Computed values

## Ba3Pd2Au2Ge4 (space group Immm)
r²SCAN results
states at the Fermi level: 0.69 per eV per atom